Compound	Symmetry	Functional	Remark	Calculated gap between occupied and unoccupied bands at the sampled k-points (may overestimate the band gap, reported as 0 below 0.1 eV) [eV]
CsCrF4	P-62m	PBE+U	-	2.97
Eu3Co3Zn	Cmcm	PBE+U	-	0.00
Tm2Fe2CoPb5	#72	DFT-PBE	4f levels left out	0.00
Al2VO5	I41/amd	PBE+U	-	1.75